When Ba3SiO5 (I4/mcm) is calculated with HSE, the theoretical band-gap energy is 4.97 eV. We ran r²SCAN, for one domain at 0 K on CuSc3SiS7 (P63) and found that its magnitude of the longitudinal piezoelectric coefficient d33 along c is 16.0 pC/N. When ScHf₂C₃ (I4/mmm, tetragonal) is calculated with r²SCAN, the mass density is 9.67 g/cm3, the ΔE vs. competing phases is 79 meV/atom, the atomisation energy per atom is 7.44 eV/atom and the total DOS at the Fermi energy is 0.34 per eV per atom. We ran r²SCAN on Bi2ZnPdO6 (C2/c) and found that its E_f is -1.12 eV/atom. When BaMgSi (Pnma) is calculated with r²SCAN, harmonic, the high-to-low edge ratio of the lowest-lying vibrational band gap at the r2SCAN level (1 if no gap opens) is 1.31, the upper limit of the r2SCAN phonon spectrum is 274 cm-1, the lowest Γ-point optical phonon frequency (r2SCAN, negative if imaginary) is 61 cm-1, the mean vibration frequency of barium atoms with the r²SCAN meta-GGA is 80 cm-1, the r2SCAN rms vibrational amplitude of Ba per Cartesian direction at 298 K is 0.114 Å and the r2SCAN rms vibrational amplitude of Ba per Cartesian direction at 0 K is 0.0421 Å. When β-silver(I) iodate is calculated with r²SCAN, of the electrons alone, at long wavelengths, the optical anisotropy Δn is 0.033 and the refractive index is 2.173. We ran r²SCAN on monoclinic lanthanum dititanate and found that its optical dielectric constant is 5.17, its lowest optical phonon frequency at Γ is 37 cm-1, its wavenumber of the highest vibrational mode at the Brillouin zone center with TO–LO splitting is 822 cm-1 and its mean polar phonon frequency is 80 cm-1. When SnNbHTe (R3m, rhombohedral) is calculated with r²SCAN, the E_f is -0.18 eV/atom. We ran r²SCAN on Cd₂ZnO₃ (Cmc2₁, orthorhombic) and found that its magnetic moment per atom is 0.00 μB/atom. We ran r²SCAN+rVV10 on ordered Hf₀.₇₅Zr₂.₂₅O (R32, rhombohedral) and found that its magnetic moment per atom is 0.00 μB/atom. When Ac₂Ni₂I (R3̄m, rhombohedral) is calculated with GGA-PBEsol, the ρ(300 K) is 62.3 μΩ cm. When Cs₂P₃ (Fmmm, orthorhombic) (start: r²SCAN) is calculated with derived from G0W0 from r²SCAN, the theoretical absolute difference between the G0W0 band gap and 2.3 eV is 0.25 eV.